Calculated properties

When AlCoRuTa (Pmmm) is calculated with MACE-MPA-0 (machine-learned potential), the shear modulus (Hill average) is 95.85 GPa, the Young's modulus (Hill average) is 254.3 GPa, the Poisson's ratio (Hill average) is 0.327, the longitudinal speed of sound in a polycrystal is 5.818 km/s, the transverse speed of sound in a polycrystal is 2.951 km/s and the elastic Debye temperature is 409.8 K. When BiNdTe (P4/nmm) is calculated with PET-OMat-S (machine-learned potential), the shear modulus (Hill average) is 27.65 GPa, the Young's modulus (Hill average) is 69.83 GPa, the elastic constant C11 is 87.13 GPa, the elastic constant C12 is 51.26 GPa, the elastic constant C13 is 22.17 GPa and the elastic constant C33 is 81.33 GPa. When PdRhTi6 (Pm-3) is calculated with MACE-MPA-0 (machine-learned potential), the shear modulus (Hill average) is 34.68 GPa, the Young's modulus (Hill average) is 96.34 GPa, the elastic constant C11 is 178.9 GPa, the elastic constant C12 is 127.1 GPa, the elastic constant C44 is 42.20 GPa and the Poisson's ratio (Hill average) is 0.389. When IrC6N6H3 (P-31m) is calculated with PET-OMat-S (machine-learned potential), the shear modulus (Hill average) is 21.32 GPa, the Young's modulus (Hill average) is 56.03 GPa, the elastic constant C11 is 69.14 GPa, the elastic constant C12 is 27.49 GPa, the elastic constant C13 is 66.61 GPa and the elastic constant C33 is 114.0 GPa. When PbFeGe (Ima2) is calculated with MACE-MPA-0 (machine-learned potential), the shear modulus (Hill average) is 30.04 GPa, the Young's modulus (Hill average) is 78.76 GPa, the Poisson's ratio (Hill average) is 0.311, the longitudinal speed of sound in a polycrystal is 3.316 km/s, the transverse speed of sound in a polycrystal is 1.736 km/s and the elastic Debye temperature is 218.0 K. When Mn2Li2NiO6 (R3) is calculated with PET-OMat-S+D3(BJ) (machine-learned potential), the shear modulus (Hill average) is 37.77 GPa, the Young's modulus (Hill average) is 101.0 GPa and the Poisson's ratio (Hill average) is 0.336. When Mo8V3Ti (P-4m2) is calculated with PET-OMat-S (machine-learned potential), the shear modulus (Hill average) is 48.60 GPa, the Young's modulus (Hill average) is 134.6 GPa, the elastic constant C11 is 265.3 GPa, the elastic constant C12 is 146.9 GPa, the elastic constant C13 is 169.8 GPa and the elastic constant C33 is 242.3 GPa. We ran EAM (force field) on TiNiCu4Al2 (Pmmm) and found that its shear modulus (Hill average) is 23.69 GPa, its Young's modulus (Hill average) is 64.64 GPa, its Poisson's ratio (Hill average) is 0.364, its longitudinal speed of sound in a polycrystal is 4.235 km/s, its transverse speed of sound in a polycrystal is 1.959 km/s and its elastic Debye temperature is 273.0 K. We ran MACE-MPA-0 (machine-learned potential) on CrZr2HfC4 (C2/m) and found that its shear modulus (Hill average) is 155.9 GPa, its Young's modulus (Hill average) is 377.7 GPa, its Poisson's ratio (Hill average) is 0.211, its longitudinal speed of sound in a polycrystal is 7.260 km/s, its transverse speed of sound in a polycrystal is 4.393 km/s and its elastic Debye temperature is 634.2 K. We ran EAM (force field) on Cu3Co2Ti3 (P-62m) and found that its shear modulus (Hill average) is 31.63 GPa, its Young's modulus (Hill average) is 85.87 GPa, its elastic constant C11 is 118.7 GPa, its elastic constant C12 is 84.84 GPa, its elastic constant C13 is 90.48 GPa and its elastic constant C33 is 140.1 GPa. When PbNaSb (P6_3mc) is calculated with PET-OMAD-S (machine-learned potential), the shear modulus (Hill average) is 13.67 GPa, the Young's modulus (Hill average) is 34.37 GPa, the elastic constant C11 is 42.64 GPa, the elastic constant C12 is 16.03 GPa, the elastic constant C13 is 17.24 GPa and the elastic constant C33 is 29.29 GPa. When LiSrP (P6_3/mmc) is calculated with MACE-MPA-0 (machine-learned potential), the shear modulus (Hill average) is 32.25 GPa, the Young's modulus (Hill average) is 78.45 GPa, the elastic constant C11 is 99.86 GPa, the elastic constant C12 is 26.89 GPa, the elastic constant C13 is 24.95 GPa and the elastic constant C33 is 68.30 GPa.